With PBE0-D4//rev-vdW-DF2, we obtain for solid W(dmamp)2(NtBu)2 (molecular crystal, space group P-1, 2 formula units per primitive cell) (remark: the same calculation in rev-vdW-DF2 missed its lab check on differences between like compounds; melting and decomposition are ignored; this method overstates metal-organics' vapor pressures, on average over tenfold) a log10 of the 25 °C saturation vapor pressure in Pa of 0.1, a log10 of the 100 °C saturation vapor pressure in Pa of 3.7, a log10 of the 150 °C saturation vapor pressure in Pa of 5.4, a log10 of the 200 °C saturation vapor pressure in Pa of 6.7 and a sublimation point at 1 Torr of 336 K.
With rev-vdW-DF2, we obtain for solid Zr(C5H4SiMe3)(C7H7) (C5H4SiMe3 has SMILES C[Si](C)(C)c1cc[cH-]c1, C7H7 has SMILES C1=CC=C[CH-]C=C1) (molecular crystal, space group P21/c, 4 formula units per primitive cell) (remark: this method missed its lab check on differences between like compounds; melting and decomposition are ignored; this method overstates metal-organics' vapor pressures, on average over tenfold; this functional's sublimation energies depend on the pseudopotentials) a log10 of the 25 °C saturation vapor pressure in Pa of -2.9, a log10 of the 75 °C saturation vapor pressure in Pa of -0.1, a log10 of the 125 °C saturation vapor pressure in Pa of 2.0, a log10 of the 175 °C saturation vapor pressure in Pa of 3.6 and a sublimation point at 1 Torr of 401 K.
With r²SCAN-D4//rev-vdW-DF2, we obtain for solid Sn(C5H8NS2)(Me)2Cl (C5H8NS2 has SMILES S=C([S-])N1CCCC1) (molecular crystal, space group P-1, 2 formula units per primitive cell) (remark: the same calculation in rev-vdW-DF2 missed its lab check on differences between like compounds; melting and decomposition are ignored; this method overstates metal-organics' vapor pressures, on average over tenfold) a log10 of the 25 °C saturation vapor pressure in Pa of -2.1, a log10 of the 100 °C saturation vapor pressure in Pa of 1.7, a log10 of the 150 °C saturation vapor pressure in Pa of 3.5, a log10 of the 200 °C saturation vapor pressure in Pa of 5.0 and a sublimation point at 1 Torr of 383 K.
Calculations on solid W(C5H12N2S)(CO)5 (C5H12N2S has SMILES CN(C)C(=S)N(C)C) (molecular crystal, space group P21/c, 4 formula units per primitive cell) with rev-vdW-DF2 (remark: this method missed its lab check on differences between like compounds; melting and decomposition are ignored; this method overstates metal-organics' vapor pressures, on average over tenfold; this functional's sublimation energies depend on the pseudopotentials) yield a log10 of the 25 °C saturation vapor pressure in Pa of -4.1, a log10 of the 100 °C saturation vapor pressure in Pa of 0.5, a log10 of the 150 °C saturation vapor pressure in Pa of 2.6, a log10 of the 200 °C saturation vapor pressure in Pa of 4.2 and a sublimation point at 1 Torr of 412 K.
Calculations on Ru(C$_5$H$_5$)(CO)$_2$I in the solid state (molecular crystal, space group P21/c, 4 formula units per primitive cell, an ordered model of a disordered crystal) with PBE0-D4//rev-vdW-DF2 (remark: the same calculation in rev-vdW-DF2 missed its lab check on differences between like compounds; melting and decomposition are ignored; this method overstates metal-organics' vapor pressures, on average over tenfold) yield a log10 of the 25 °C saturation vapor pressure in Pa of -0.9, a log10 of the 50 °C saturation vapor pressure in Pa of 0.3, a log10 of the 100 °C saturation vapor pressure in Pa of 2.4, a log10 of the 150 °C saturation vapor pressure in Pa of 3.9 and a sublimation point at 1 Torr of 366 K.
With rev-vdW-DF2, we obtain for solid Zn2(C6H12NS2)4 (C6H12NS2 has SMILES CCN(C(=S)[S-])C(C)C) (molecular crystal, space group P21/c, 2 formula units per primitive cell) (remark: this method missed its lab check on differences between like compounds; melting and decomposition are ignored; this method overstates metal-organics' vapor pressures, on average over tenfold; this functional's sublimation energies depend on the pseudopotentials) a log10 of the 25 °C saturation vapor pressure in Pa of -9.5, a log10 of the 175 °C saturation vapor pressure in Pa of -0.1, a log10 of the 225 °C saturation vapor pressure in Pa of 1.8, a log10 of the 275 °C saturation vapor pressure in Pa of 3.3 and a sublimation point at 1 Torr of 509 K.
With r²SCAN-D4//rev-vdW-DF2, we obtain for Ru(C$_5$H$_5$)$_2$ in the solid state (molecular crystal, space group Pnma, 4 formula units per primitive cell) (remark: the same calculation in rev-vdW-DF2 missed its lab check on differences between like compounds; melting and decomposition are ignored; this method overstates metal-organics' vapor pressures, on average over tenfold) a log10 of the 25 °C saturation vapor pressure in Pa of 0.8, a log10 of the 75 °C saturation vapor pressure in Pa of 2.8, a log10 of the 125 °C saturation vapor pressure in Pa of 4.2 and a sublimation point at 1 Torr of 329 K.
Calculations on solid Ni(C12H28NP2STe)2 (C12H28NP2STe has SMILES CC(C)P(=S)(N=P([Te-])(C(C)C)C(C)C)C(C)C) (molecular crystal, space group P-1, 1 formula unit per primitive cell) with PBE0-D4//rev-vdW-DF2 (remark: the same calculation in rev-vdW-DF2 missed its lab check on differences between like compounds; melting and decomposition are ignored; this method overstates metal-organics' vapor pressures, on average over tenfold) yield a log10 of the 25 °C saturation vapor pressure in Pa of -13.4, a log10 of the 300 °C saturation vapor pressure in Pa of 3.1, a log10 of the 350 °C saturation vapor pressure in Pa of 4.5, a log10 of the 400 °C saturation vapor pressure in Pa of 5.7 and a sublimation point at 1 Torr of 543 K.
Calculations on solid VOF3 (layered structure, space group P21/c, 4 formula units per primitive cell) with r²SCAN-D4//rev-vdW-DF2 (remark: the same calculation in rev-vdW-DF2 missed its lab check on differences between like compounds; melting and decomposition are ignored; the volume may be wrong, to judge by measurements) yield a log10 of the -150 °C saturation vapor pressure in Pa of -10.6, a log10 of the -100 °C saturation vapor pressure in Pa of -3.1, a log10 of the -50 °C saturation vapor pressure in Pa of 1.0, a log10 of the 25 °C saturation vapor pressure in Pa of 4.5 and a sublimation point at 1 Torr of 243 K.
With PBE0-D4//rev-vdW-DF2, we obtain for solid Cu2(C9H19N2O)2 (C9H19N2O has SMILES CCOC(=NC(C)C)[N-]C(C)C) (molecular crystal, space group P21/c, 2 formula units per primitive cell) (remark: the same calculation in rev-vdW-DF2 missed its lab check on differences between like compounds; melting and decomposition are ignored; this method overstates metal-organics' vapor pressures, on average over tenfold; a very soft mode may overstate the entropy and pressure) a log10 of the 25 °C saturation vapor pressure in Pa of -2.0, a log10 of the 100 °C saturation vapor pressure in Pa of 2.6, a log10 of the 150 °C saturation vapor pressure in Pa of 4.7, a log10 of the 200 °C saturation vapor pressure in Pa of 6.3 and a sublimation point at 1 Torr of 364 K.
With r²SCAN-D4//rev-vdW-DF2, we obtain for SbI$_3$ in the solid state (molecular crystal, space group R-3, 2 formula units per primitive cell) (remark: the same calculation in rev-vdW-DF2 missed its lab check on differences between like compounds; melting and decomposition are ignored; the crystal's bond lengths may be wrong, to judge by measurements; the molecule's bonding changes as it leaves the crystal) a log10 of the 25 °C saturation vapor pressure in Pa of -1.2, a log10 of the 200 °C saturation vapor pressure in Pa of 4.6, a log10 of the 250 °C saturation vapor pressure in Pa of 5.5, a log10 of the 300 °C saturation vapor pressure in Pa of 6.3 and a sublimation point at 1 Torr of 378 K.
Calculations on solid SiBr4 (molecular crystal, space group P21/c, 4 formula units per primitive cell) with r²SCAN-D4//rev-vdW-DF2 (remark: the same calculation in rev-vdW-DF2 missed its lab check on differences between like compounds; melting and decomposition are ignored) yield a log10 of the -50 °C saturation vapor pressure in Pa of 2.1, a log10 of the 0 °C saturation vapor pressure in Pa of 4.1, a log10 of the 25 °C saturation vapor pressure in Pa of 4.9, a log10 of the 50 °C saturation vapor pressure in Pa of 5.5 and a sublimation point at 1 Torr of 224 K.